DFT results

hybrid DFT (HSE06) predicts that calcium on the hafnium site neighboring nitrogen on the oxygen site (Ca_Hf–N_O) in baddeleyite-type hafnium oxide (charge +1, spin 1, on the O site with 3 Hf at a mean 2.08 Å, about C1 symmetry, nucleus: O with 4 Hf at 2.13 to 2.28 Å, 2.54 Å from the atom with the most spin) has a smallest-magnitude principal value of the ¹⁷O hyperfine tensor of -0.59 MHz, a ¹⁷O principal hyperfine coupling constant (middle by magnitude) of -0.73 MHz, a principal component of A(¹⁷O) with the largest absolute value of -5.95 MHz and a core contribution to the ¹⁷O Fermi contact term of 1.14 MHz.
PBEsol molecular dynamics gives one impact of a neutral 50 eV Ar atom on bare MgO(100) (incident along the normal, aimed at a point 0.1 Å from the highest atom, which is O, on a line that passes 0.09 Å from O at the top and 0.10 Å from Mg 2.1 Å below the top, slab at 0 K) (remark: not checked against measurements; one trajectory, not a mean) a maximum depth d_max of Ar below the topmost host atom (negative above it) of 0.63 Å and a peak slab-atom recoil energy of 20.05 eV.
hybrid DFT (HSE06) predicts that molybdenum on the lead site (Mo_Pb) in tetragonal lead titanate in P4mm, No. 99 (remark: a further charge may be stable) has a maximum stable charge state of 4 e.
DD-PBE0 on HSE06 geometries gives fluorine on the nitrogen site neighboring lithium on the gallium site (F_N–Li_Ga) in gallium nitride (Q = +1, S = 1/2, point group ~Cs) a N↑ − N↓ summed over all F atoms of 0.00 electrons, a N↑ − N↓ summed over all Ga atoms of -0.01 electrons, a N↑ − N↓ summed over all Li atoms of 0.02 electrons and a N↑ − N↓ summed over all N atoms of 0.99 electrons.
r²SCAN+rVV10 predicts that an orthorhombic (Pca2_1) Hf0.5Zr0.5O2(111) ferroelectric capacitor with Ru(0001) electrodes at zero bias (6 cation planes thick, ordered alloy, hcp Ru strained to fit the film, abrupt single-domain model, polarization counted from cubic fluorite, with Hf in place of all the outermost cations at its top interface, polarized toward the top interface, planes counted from the interface that the polarization points away from) (remark: not checked against measurements) has an average cation charge from Bader analysis in cation layer 1 of 2.57 e, an average cation charge from Bader analysis in cation layer 2 of 2.67 e, an average cation charge from Bader analysis in cation layer 3 of 2.67 e, an average cation charge from Bader analysis in cation layer 4 of 2.67 e, an average cation charge from Bader analysis in cation layer 5 of 2.67 e and an average cation charge from Bader analysis in cation layer 6 of 2.52 e.
r²SCAN+rVV10 gives the reaction SiH(NMe2)3 → SiH(NMe2)2* + NMe2* (dissociative adsorption) on bare α-Al2O3(0001) (1.37 nm² cell) a slab HOMO energy vs. vacuum before reaction of -6.70 eV, a vacuum-aligned lowest empty level of the slab before the surface reaction of -1.34 eV and a change in the supercell dipole moment along the outward surface normal from the pre-reaction surface to the TS of 0.63 e Å.
optB88-vdW//rev-vdW-DF2 gives CH2CH* → CH2* + CH* on Al/Ru-terminated RuAl(110) (remark: the same calculation in rev-vdW-DF2 missed its lab check) an activation energy (Ea) relative to the adsorbed reactant state of 1.07 eV.
DFT (r2SCAN) predicts that an O atom (bonded to 3 In and 1 Zn; 2.97 Å from the defect) at interstitial H (charge -1; as a hydroxyl; nearest metals In at 2.4 Å, In at 2.7 Å, In at 2.7 Å, In at 2.8 Å and Zn at 2.8 Å) in indium zinc oxide (amorphous, 2 In per 1 Zn) (remark: such values missed their lab check; a learned potential made the glass; the structure isn't a minimum in HSE06; it may ionize in a larger cell; metals trap two of the electrons, and in HSE06 such forms are almost never as stable as charge +1) has a nuclear quadrupole coupling constant C_Q of ¹⁷O of -1.83 MHz and an asymmetry parameter η of the electric field gradient tensor of 0.66.
transition-state theory on RPBE//r²SCAN+rVV10 predicts that the reaction GeH3Cl(g) → GeH3* + Cl* (dissociative adsorption; GeH3 goes to the Si rest atom and Cl to the Si adatom) at an adatom and the nearest rest atom (bare Si and bare Si) on clean Si(111)-2×2 adatom surface (1.54 nm² supercell) (remark: r2SCAN+rVV10 missed its lab check on barriers) has a common logarithm of the barrier-crossing frequency per free site, in s⁻¹, from the gas at 1 Torr and 400 °C of -3.1, a common logarithm of the barrier-crossing frequency per free site, in s⁻¹, from the gas at 1 Torr and 600 °C of -1.8, a common logarithm of the barrier-crossing frequency per free site, in s⁻¹, from the gas at 1 Torr and 800 °C of -0.9 and a common logarithm of the barrier-crossing frequency per free site, in s⁻¹, from the gas at 1 Torr and 1000 °C of -0.3.
HSE06 on r²SCAN geometries predicts that a Zn atom (bonded to 4 O; to 5 O without the defect; 2.11 Å from the defect) at an O vacancy (charge +2; the missing O was bonded to 2 Ga and 1 Zn; nearest metals Zn at 2.1 Å, Ga at 2.4 Å, Ga at 2.6 Å, Ga at 2.9 Å and Ga at 3.2 Å) in gallium zinc oxide (amorphous, 5 Ga per 1 Zn) (remark: such values missed their lab check; a learned potential made the glass) has a C_Q (e²qQ/h) of ⁶⁷Zn of 25.4 MHz.
DFT (r2SCAN) gives an In atom (with a share of the trapped electrons; neighbours O at 2.19, 2.22, 2.23, 2.37 and 2.49 Å; nearest metal Zn at 2.61 Å; 3.01 Å from the defect) at interstitial H (charge -1; as a hydroxyl; nearest metals Ga at 2.2 Å, Ga at 2.7 Å, Ga at 2.7 Å, Ga at 2.8 Å and In at 3.0 Å) in amorphous phase of In-Ga-Zn-O with 1:4:1 cation stoichiometry (remark: not checked against measurements; a learned potential made the glass; metals trap two of the electrons, and in HSE06 such forms are almost never as stable as charge +1; includes a lasting rearrangement of the glass; without the cell's charged background, about 0.2 eV higher per unit of positive charge; with the core hole its sign may differ) a ΔEB(In 1s, initial state) with respect to the pristine-film In average of -0.36 eV and a defect-induced initial-state shift in the In 1s binding energy of the same atom of 0.09 eV.
rev-vdW-DF2 gives the reaction SiH3N(CH3)2* → SiH2N(CH3)2* + H* on Si-terminated NbSi2(10-12) precovered with 5.2 I per nm² (1.53 nm² cell) (remark: this method missed its lab check on clean surfaces' barriers; an adsorbed state may be short-lived; the surface itself rearranges; the layer rearranges into a higher form than its reference, and a lower one may exist; no saddle, as the path falls straight to the products) a proposed-path barrier height above the adsorbed initial state of 0.22 eV.
PBEsol on rescaled r²SCAN geometries gives a free-standing 3.15 nm thick (100) film of OsAl in Pm-3m (21 atomic layers, both faces Al-terminated, 300 K, current along [010]) (remark: not checked against measurements) a ballistic electrical conductance per unit width with a rigid -0.2 eV shift of the Fermi level of 51.2 G₀/nm, a ballistic electrical conductance per unit width with a rigid -0.1 eV shift of the Fermi level of 47.9 G₀/nm, a ballistic electrical conductance per unit width with a rigid +0.1 eV shift of the Fermi level of 41.8 G₀/nm and a ballistic electrical conductance per unit width with a rigid +0.2 eV shift of the Fermi level of 37.9 G₀/nm.
LAK on r²SCAN geometries gives an O vacancy holding one H (charge 0; as H on metal; the missing O was bonded to 3 Ga; nearest metals Ga at 1.9 Å, Ga at 2.0 Å, Ga at 2.4 Å, Zn at 2.9 Å and Zn at 3.4 Å) in gallium zinc oxide (amorphous, 1 Ga per 1 Zn) (remark: not checked against measurements; a learned potential made the glass; it may ionize in a larger cell; this form is never the stable one in HSE06) an rms EPR linewidth ΔB_rms (whole pattern, In, Ga and H hyperfine structure) of 151.9 mT, an RMS field spread σB of the whole In, Ga and H EPR hyperfine pattern about its center of gravity (largest single-nucleus contribution excluded) of 58.1 mT and an unpaired-spin participation ratio relative to the cell size (about 160 atoms) of 0.035.
r²SCAN on HSE06 geometries predicts that silicon on the zirconium site neighboring yttrium on the zirconium site (Si_Zr–Y_Zr) in monoclinic zirconia in P21/c, No. 14 (charge 0, spin 1/2, about C1 symmetry, nucleus: O with 3 Zr at 2.10 to 2.22 Å and 1 O at 2.18 Å, 2.18 Å from the atom with the most spin) (remark: a lower, rearranged state exists) has a ¹⁷O quadrupole coupling constant of -6.03 MHz and an atomic spin population (Voronoi partitioning) of 0.354 electrons.
r²SCAN+rVV10 predicts that the band of the torsion of OH bonded to Si (one mode per cell) at the reacting site after the step O-H* + SiH3(NiPr2) → O-SiH3* + HNiPr2 on amorphous SiO2 with 4.1 OH per nm² (1.5 nm² cell) (remark: not checked against measurements; one small patch, and a learned potential made the glass; the product may have lower forms; less sure, as it couples to atoms that were held) has an IR intensity per cell with the field normal to the surface of 21 km/mol.
DFT (r2SCAN) gives a carbon interstitial defect (C_i) in iridium oxide in P42/mnm, No. 136 (metastable kick-out configuration, C on an O site with that O pushed out, coordinated by 1 O, O relaxed off-lattice, 0.46 Å from nearest ideal O site) (remark: not checked against measurements) a ΔE vs. r2SCAN ground-state site (C coordinated by 1 O, off-site host O), excl. ZPE of 0.11 eV.
r²SCAN+rVV10 gives the reaction Y-O + H2 → Y-H + H-O of one molecule with one Y-O bond in non-crystalline Y2O3 (product state at one 2.29 Å bond chosen for a low-energy transition state, attacked Y bonded to 6 O, leaving O bonded to 3 Y at 104° and 151° to that bond) (remark: a learned potential made the glass; other bonds change too; the attacked bond doesn't fully break) an Y–O distance (attacked atom to leaving atom) of 2.51 Å, an Y–H attack distance (target atom to the attacking atom of the molecule) of 2.36 Å, a r(attacking H···transferred H) of 1.45 Å and a distance between the leaving-group oxygen and the transferring hydrogen of 1.00 Å.
TASK on r²SCAN geometries gives F-43m 3C-SiC with 1.56% Zn occupancy of the C site (7.6×10²⁰ cm⁻³) (neutral dopants in a periodic supercell, undoped r2SCAN lattice parameters, without SOC) (remark: not checked against measurements) a cell volume times rms matrix element of the dopant potential between valence states separated by 0.62 Å⁻¹ and lying 0.14 eV from the band edge of 24 eV Å³.
RPBE predicts that Ru substituting for Sc at the Σ3 (112)[1-10] symmetric tilt grain boundary in L1_2 Al3Sc (solute concentration at the boundary of 1 atom/1.64 nm²) (remark: not checked against measurements; the cut leaves faces that lie above the crystal's plain ones) has a change in ideal work of separation per segregant atom, Rice-Wang thermodynamic model, segregant remaining at its as-fractured site (negative if embrittling) of 0.04 eV.
DFT (r2SCAN) gives an O atom (bonded to 1 Ga and 2 Zn at 1.79 to 1.96 Å) in amorphous phase of In-Ga-Zn-O with 1:3:6 cation stoichiometry (defect-free quenched configuration #5) (remark: such values missed their lab check; a learned potential made the glass) a nuclear quadrupole coupling constant C_Q of ¹⁷O of 4.97 MHz and an asymmetry parameter η of the electric field gradient tensor of 0.56.
DFT (r2SCAN) predicts that an O atom (bonded to 3 Ga at 1.84 to 1.90 Å) in indium gallium oxide (amorphous, 1 In per 2 Ga) (defect-free quenched configuration #5) (remark: such values missed their lab check; a learned potential made the glass) has a nuclear quadrupole coupling constant C_Q of ¹⁷O of 6.81 MHz and an asymmetry parameter η of the electric field gradient tensor of 0.41.
DFT (r2SCAN) gives an O atom (bonded to 3 Ga; 2.72 Å from the defect) at interstitial H (charge -1; as H on metal; nearest metals Ga at 1.5 Å, Ga at 2.2 Å, Ga at 2.6 Å, Ga at 3.2 Å and Ga at 3.3 Å) in indium gallium oxide (amorphous, 1 In per 5 Ga) (remark: such values missed their lab check; a learned potential made the glass; usually not the lowest form at this charge) a nuclear quadrupole coupling constant C_Q of ¹⁷O of 4.80 MHz and an asymmetry parameter η of the electric field gradient tensor of 0.48.
optB88-vdW//rev-vdW-DF2 predicts that Al(CH3CH(CH2)CH3)2Cl adsorbed on Al-terminated D023-ZrAl3(110) (remark: the same calculation in rev-vdW-DF2 missed its lab check on binding energies; some starts fell apart, so it may be short-lived) has an adsorption Gibbs free energy ΔG_ads(T, p) at T = 200 °C and p = 10 Pa, harmonic approximation of -0.20 eV, an adsorption Gibbs free energy ΔG_ads(T, p) at T = 300 °C and p = 10 Pa, harmonic approximation of 0.10 eV and an adsorption Gibbs free energy ΔG_ads(T, p) at T = 400 °C and p = 10 Pa, harmonic approximation of 0.40 eV.
rev-vdW-DF2 predicts that the reaction IrCp(CO)2* → IrCp(CO)* + CO* on Ir(211) precovered with 7.7 O per nm² (1.82 nm² cell) (remark: this method missed its lab check on clean surfaces' barriers; an adsorbed state may be short-lived) has an activation energy (Ea) relative to the adsorbed reactant state of 0.03 eV.
DFT (r2SCAN) predicts that O_i in a-In-Ga-O (In:Ga = 3:1) (site hosting a peroxo group at defect charge 0, one O neighboring Ga at 2.04 Å and In at 2.14 Å, its partner three In at 2.16, 2.32 and 2.40 Å, Fermi level at the bottom of the conduction band, with respect to 1/2 O2) (remark: a learned potential made the glass; not checked against measurements, and a related check on crystals missed; a single hole may be bound too weakly; one site in one model; includes a lasting rearrangement of the glass) has an energy of formation for charge state -1 of 0.66 eV.
DFT (r2SCAN) predicts that one He atom captured by the C monovacancy in titanium carbide in Fm-3m, No. 225 (remark: not checked against measurements) has a log10 of the vacancy concentration per host atom required to trap 50% of the He at 100 °C of -39.9, a log10 of the vacancy concentration per host atom required to trap 50% of the He at 400 °C of -21.8 and a log10 of the vacancy concentration per host atom required to trap 50% of the He at 800 °C of -13.4.
r²SCAN on HSE06 geometries gives gallium on the hafnium site neighboring titanium on the hafnium site (Ga_Hf–Ti_Hf) in HZO in Pc, No. 7 (polar orthorhombic phase, Hf and Zr in alternate (001) planes, charge 0, spin 1/2, about C1 symmetry, nucleus: Zr with 7 O at 2.03 to 2.29 Å, 3.53 Å from the atom with the most spin) (remark: hardly checked against measurements for such a metal; a lower, rearranged state exists; the isotropic part is numerically unsure by about 3 MHz; the isotropic part lacks core polarization; in a test radical the isotropic part was over 25% off the all-electron value) a ⁹¹Zr isotropic hyperfine coupling constant of 4.83 MHz.
hybrid DFT (HSE06) predicts that chromium on the silicon site (Cr_Si) in sinoite (disilicon dinitride oxide) (charge +1, spin 1/2, about C1 symmetry, nucleus: Si with 1 O at 1.61 Å and 3 N at 1.71 to 1.76 Å, 2.97 Å from the atom with the most spin) (remark: the isotropic part lacks core polarization) has an isotropic HFCC of ²⁹Si of -14.2 MHz and an anisotropic part b of the silicon-29 hyperfine interaction (where A∥ = a + 2b) of -1.38 MHz.
DD-PBE0 on HSE06 geometries predicts that N on O's site next to a vacancy of In in InGaZnO4 in P2/m (Ga and Zn ordered in rows, charge +1, spin 1/2, on the In site with 6 O at a mean 2.19 Å and the O site with 1 Ga and 3 In at a mean 2.15 Å, about C1 symmetry, nucleus: Ga with 5 O at 1.86 to 2.11 Å, 2.95 Å from the atom with the most spin) has a ⁶⁹Ga quadrupole coupling constant of 28.5 MHz and an atomic spin population (Voronoi partitioning) of 0.003 electrons.
r²SCAN molecular dynamics gives one impact of a neutral 50 eV Ar atom on NH2/NH-terminated amorphous Si3N4 after structural rearrangement (incident 75° off normal, on a line 0.93 Å from H 0.8 Å below the top and 1.55 Å from N 1.4 Å below the top, slab at 0 K, depth measured down from the highest host atom, negative above it) (remark: one trajectory, not a mean; a learned potential made the glass) a net potential-energy increase ΔEp after 176.7 fs of 3.67 eV.
HSE06 on r²SCAN geometries predicts that an O atom (bonded to 3 In; 2.96 Å from the defect) at two interstitial H from a split H2 (charge 0; as one H on metal and a hydroxyl; the metals nearest to either H are In at 1.9 Å, In at 2.0 Å, In at 2.5 Å, In at 2.6 Å and In at 2.7 Å) in amorphous phase of In-Ga-Zn-O with 10:1:1 cation stoichiometry (remark: such values missed their lab check; a learned potential made the glass) has a nuclear quadrupole coupling constant C_Q of ¹⁷O of 3.83 MHz.